compound & space group & case & theory & remark & result \\
\hline
low-density a-InGaZnO4 (ρ = 4.75 g/cm³) & - & In atom (neighbours O at 2.03, 2.04, 2.07 and 2.25 Å; nearest metal Ga at 3.25 Å), pristine, quenched model 3 & LAK ΔSCF on r2SCAN geometries & not checked against measurements; a learned potential made the glass & In 3d BE shift vs. mean In BE of the defect-free film 0.40 eV \\
the reaction (CH3)2NNH2* → CH3N(CH2)NH2* + H* on Ru(0001) precovered with 1.9 (EtCp) per nm² & - & 1.59 nm² cell & harmonic transition-state theory on RPBE//rev-vdW-DF2 & may be too fast, as any rise to the separated fragments isn't counted; the reactant is unbound in this method, so this means little & 200 °C forward rate constant, log10(k/s⁻¹) 2.5; 300 °C forward rate constant, log10(k/s⁻¹) 4.2; 400 °C forward rate constant, log10(k/s⁻¹) 5.4 \\
HfZrO4 & Pc & vacancy of O next to a vacancy of Zr, polar orthorhombic phase, Hf and Zr in alternate (001) planes, charge -1, spin 1/2, on the O site with 1 Hf and 2 Zr at a mean 2.11 Å, about C1 symmetry, nucleus: Hf with 7 O at 2.04 to 2.26 Å, 2.09 Å from the atom with the most spin & HSE06 & this charge is never the stable one; the isotropic part lacks core polarization & principal component of A(¹⁷⁷Hf) with the smallest absolute value -21.6 MHz; ¹⁷⁷Hf principal hyperfine coupling constant (middle by magnitude) -22.9 MHz; ¹⁷⁷Hf A-tensor eigenvalue of largest magnitude -23.6 MHz \\
an O vacancy near the interface of amorphous ZrO2 on amorphous Al2O3 & - & 0.1 Å into the amorphous Al2O3 from interface 1, at a site bonded to 1 Al + 2 Zr & HISS & one site in one model; the glass itself may hold the carrier; the same calculation in HSE06 missed its lab check & defect level (-1/-2) above EV of a-ZrO2 5.82 eV \\
non-crystalline In2O3 & - & In atom (bonded to 6 O at 2.11 to 2.30 Å), pristine, quenched model 3 & HSE06 on r2SCAN geometries & such values missed their lab check, which had only other elements; a learned potential made the glass; the sign means little, as η is near 1 & quadrupole coupling constant C_Q of ¹¹⁵In -174 MHz \\
CH3CH2CH2(ads) → CH3CHCH2(ads) + H(ads) on the Rh(211) surface & - & - & r2SCAN+rVV10//rev-vdW-DF2 & not checked against measurements; the slab's lower magnetic state isn't used & reaction energy with each species adsorbed separately -0.60 eV \\
4H-SiC & - & complex of a Si-site vacancy and a substitutional P impurity at the Si site, 4H polytype, charge -2, spin 1/2, on the hexagonal site of Si and the quasi-cubic site of Si, about C1 symmetry, nucleus: C with 4 Si at 1.88 to 1.90 Å, 2.92 Å from the atom with the most spin & HSE06 & - & ¹³C hyperfine A-tensor eigenvalue closest to zero 10.8 MHz; intermediate-magnitude principal value of the ¹³C hyperfine tensor 10.8 MHz; largest-magnitude principal component of the carbon-13 HFC tensor 27.6 MHz; core-polarization contribution to the ¹³C isotropic hyperfine coupling constant -5.87 MHz \\
the gas-phase dissociation C2H2 → CH + CH & - & parent molecule: acetylene & ωB97M-V//ωB97X-D3(BJ) & not checked against measurements & dissociation energy at 0 K 9.81 eV \\
gas-phase dissociative electron attachment e⁻ + GaHMe → GaH⁻ + CH3 & - & - & B2GP-PLYP-D3(BJ)//ωB97X-D3(BJ) & not checked against measurements & thermodynamic energy threshold E_thr at 0 K 1.39 eV \\
gas-phase ligand exchange MoCp2Cl2 + AlH3 → MoHCp2Cl + AlH2Cl & - & - & r2SCAN-D4//ωB97X-D3(BJ) & not checked against measurements & ΔHr(T = 298 K) -120.6 kJ mol⁻¹ \\
gas-phase dissociative electron attachment e⁻ + Ni(CO)2(NMe3) → Ni(CO)2⁻ + NMe3 & - & - & ωB97M-V//ωB97X-D3(BJ) & not checked against measurements; the double hybrid and the other functionals disagree & thermodynamic energy threshold E_thr at 0 K 0.52 eV \\
non-crystalline In–Ga–Zn oxide with [In]:[Ga]:[Zn] = 2:1:1 & - & In atom (bonded to 6 O; 3.06 Å from the defect) at interstitial H (charge +1; as a hydroxyl; nearest metals Zn at 2.4 Å, Ga at 2.5 Å, In at 2.6 Å, In at 2.7 Å and In at 2.7 Å) & HSE06 on r2SCAN geometries & such values missed their lab check, which had only other elements; a learned potential made the glass; the sign means little, as η is near 1 & quadrupole coupling constant C_Q of ¹¹⁵In 187 MHz \\
Si(110) topped by SiO2 and then HfO2 & - & Si dangling bond (backed by three Si, a centre of the Pb family) near the interface, 0.9 Å into the Si from interface 1, the upper (110) face of Si against SiO2, total charge 0, reaction: Si• + H2 → Si-H + H & HISS & one path at one site in one model; the released atom ends up bonded, not free; the same calculation in HSE06 missed its lab check & forward activation energy 1.35 eV; reverse barrier 0.92 eV; reaction energy, ΔE 0.43 eV \\
amorphous indium gallium oxide (1:2 In:Ga) with one O replaced by N & - & in place of an O atom that had two Ga neighbors at 1.94 and 1.97 Å and one In neighbor at 2.19 Å & DD-PBE0 & a learned potential made the glass; not checked against measurements, and a related check on crystals missed; a single hole may be bound too weakly; one site in one model & U_eff 0.49 eV \\
beta-LiSn & - & after r2SCAN structural relaxation & r2SCAN+SOC & - & product of bulk resistivity and electron mean free path for current along a, with constant mean free path 20.3 ×10⁻¹⁶ Ω m²; resistivity–mean free path product for transport along c, constant-λ approximation 21.2 ×10⁻¹⁶ Ω m²; ρ·λ (constant-MFP model, with ρ taken as 3/Tr σ) 20.6 ×10⁻¹⁶ Ω m² \\
hcp Co & - & vacancy-mediated Zn diffusion on the Co sublattice, path: the lowest for long-range travel within one plane & PBEsol & - & barrier height for migration 1.09 eV \\
bare W(110) & - & surface W atom (bonded to 10 W, and to Cl of the adsorbate; level with the adsorbate-free surface's top heavy atom; one of 9 alike) beside reacted MoCl5 (split into Cl2Mo (on W) and 3 × Cl (on W)), coverage 0.88 per nm² & r2SCAN ΔSCF on r2SCAN+rVV10 geometries & its lab check passed, but had no case like this; other products may be lower & binding energy of the W 4f7/2 photoemission line (zero at the Fermi level, calibrated using one measured line) 31.17 eV; W 4f7/2 core-level shift with respect to the substrate line -0.22 eV; W 4f7/2 XPS shift due to initial-state effects, measured from the substrate's own peak -0.02 eV; final-state (screening) contribution to the W 4f7/2 binding energy shift from the substrate line -0.20 eV \\
clean (0001)-oriented α-Al2O3 surface & - & Br atom (bonded to Al of the surface) of reacted HBr (split into Br (on Al) and H (on O)), adsorbate coverage of 0.73 per nm² & HSE06 ΔSCF on r2SCAN+rVV10 geometries & not checked against measurements; other products may be lower & Br 3d5/2 core-level shift with respect to H-bound Br in gaseous HBr -3.45 eV \\
wurtzite ZnO & - & substitutional Fe impurity at the Zn site, orientation-averaged, defect charge +1, spin moment 5 μB, concentration 1·10²⁰ cm⁻³, neglecting scattering by free electrons and holes & PBEsol (partly with r2SCAN force constants) + T-matrix and Boltzmann transport & the same calculation in r2SCAN missed its lab check on dopants that give free carriers; the defect's scattering is probably a little low; leaves out scattering by the defect's spin or reorientation & phonon thermal conductivity at 300 K with defect-induced force-constant changes but no mass difference 43.6 W m⁻¹ K⁻¹ \\
gaseous BH2(PH3) & - & name: dihydrido(phosphine)boron & binary-encounter-Bethe (BEB) theory on Hartree-Fock orbitals with an ωB97M-V threshold & not checked against measurements & Maxwellian EII rate coefficient at kT_e = 2 eV 7.6e-16 m³/s; Maxwellian EII rate coefficient at kT_e = 3 eV 3.6e-15 m³/s; Maxwellian EII rate coefficient at kT_e = 5 eV 1.6e-14 m³/s; Maxwellian EII rate coefficient at kT_e = 10 eV 6.6e-14 m³/s \\
SiH4 adsorbed on amorphous Si3N4 with 4.3 F and 4.3 NH per nm² & - & coverage 0.86 per nm², intact & RPA+rSE@PBEsol//r2SCAN+rVV10 & not checked against measurements; one small patch, and a learned potential made the glass; the surface is metastable, as it has a lower form & adsorbate binding energy Eb (more negative = stronger binding) -0.26 eV \\
gas-phase reaction ScCp3 → ScCp2 + Cp & - & - & a collision-limit estimate on CCSD(T)//PBE0-D3(BJ) with Lindemann falloff & not checked against measurements & decadic logarithm of the maximum rate coefficient in s⁻¹ at 300 °C in 100 Pa of N2 -6.9 \\
bare Pt(111) slab & - & reaction MoO2Cl2 → MoO2Cl* + Cl* at a full inhibitor layer of (dimethylamino)trimethylsilane (bound by SiMe3(NMe2) → SiC5H14N* + ½ H2; 1.8 per nm²), less one molecule per cell,, supercell area of 1.67 nm² & r2SCAN+rVV10 & an unconfirmed saddle & reacting Mo-Cl distance at the transition state 3.44 Å; reacting Mo-Pt distance at the transition state 2.51 Å; reacting Cl-Pt distance at the transition state 2.31 Å \\
hydrolysis of the Si–Cl bond of SiH3-Cl in water & - & pure water, 3 explicit water molecules added, via the associative pathway & DLPNO-CCSD(T)/CBS//B3LYP-D4 plus ωB97M-V/SMD solvation & this method missed its lab check; the change with temperature is unreliable & log₁₀(k_TST/s⁻¹) per bond (pure H₂O, 80 °C) 6.8; log₁₀(k_TST/s⁻¹) per bond (pure H₂O, 160 °C) 6.7 \\
Ir(111) with its terrace covered by 1.0 F per nm² & - & etch step *IrF3 + *F → IrF4(g) (the Ir is an adatom, and takes F from the terrace), cell area 1.02 nm² & transition-state theory on rev-vdW-DF2//r2SCAN+rVV10 & not checked against measurements; a higher saddle may lie on the way; a structure isn't fully relaxed; the products lie above the transition state & log10 k for crossing the barrier at 25 °C (k in s⁻¹) -1.1; log10 k for crossing the barrier at 250 °C (k in s⁻¹) 4.7; log10 k for crossing the barrier at 600 °C (k in s⁻¹) 7.8 \\
gaseous Sn(NH2) & - & name: amidotin & ωB97M-V without VV10//ωB97X-D3(BJ) & not checked against measurements & mean static electronic polarisability 9.18 Å³ \\
ferroelectric LiNbO3 & R3c & interstitial W & HSE06 & a lower state may be missing; a further charge may be stable; the guest may have taken a host atom's site; this method missed its lab check & max. stable charge state q 6 e \\
amorphous SiO2 with 4.1 OH per nm² & - & Hf atom (in ClHHfO; bonded to O and Cl, and to 3 O of the surface) of the adsorbed product of the step (O)2HfCl2* + H2O → (O)2HfCl(OH)* + HCl (earlier: HfCl4 binds at O-H and loses Cl as HCl, then the grafted group loses Cl as HCl to another O-H), coverage 0.69 per nm² & HSE06 ΔSCF on r2SCAN+rVV10 geometries & its lab check passed, but had no case like this; one small patch, and a learned potential made the glass; the surface is metastable, as it has a lower form; its calibration, in a metal, may not carry over; the product may have lower forms; less sure for a transition metal in a compound & Hf 4f7/2 XPS binding energy referred to the vacuum level of the surface before adsorption and calibrated to a single measured peak 23.09 eV \\
Na adatom on free-standing graphene with a hexavacancy (one six-membered ring missing) whose 6 rim atoms are replaced by N & - & adsorption site, 66-atom periodic sheet & r2SCAN+rVV10 & - & work function on the side with the atom 3.91 eV \\
interfacial H in the Ru(0001)/β-Si3N4(0001) coincidence-lattice supercell & - & one solute per 1.58 nm² of interface, lattice-matched at 25:3 surface cells with a 30° twist, mismatch strain of 2.6% and 2.6% taken up by Si3N4 & PBEsol & the same calculation in r2SCAN missed its lab check; an idealized interface, with no sites tried inside the Si3N4 & Rice-Wang change in work of separation per solute atom, solute on the Ru fracture surface (negative if embrittling) -0.27 eV \\
gaseous AlH2(iPr) & - & name: dihydrido(isopropyl)aluminium & ωB97M-V without VV10//ωB97X-D3(BJ) & not checked against measurements & mean static electronic polarisability 10.2 Å³ \\
Mo(110) with half a monolayer of O adsorbed at three-fold hollows in a (2×1) pattern & - & Mo atom (in F4Mo; bonded to 4 F, and to 2 O of the surface) of reacted MoF6 (split into F4Mo (on Mo and O) and 2 × F (on Mo)), adsorbate coverage of 0.89 per nm² & r2SCAN ΔSCF on r2SCAN+rVV10 geometries & not checked against measurements; other products may be lower; less sure for a transition metal in a compound & molybdenum 3d5/2 core-electron binding energy shift (ΔCEBE) from Mo bonded to 6 F in gaseous MoF6, after addition of the work function of the surface without adsorbate -7.95 eV; Mo 3d5/2 binding-energy shift excluding final-state relaxation, with the pre-adsorption surface work function added (reference: Mo bonded to 6 F in gas-phase MoF6) -3.25 eV; screening contribution ΔE_scr to the Mo 3d5/2 XPS shift from Mo with 6 F nearest neighbours in MoF6 vapour, after adding the surface's pre-adsorption work function -4.70 eV \\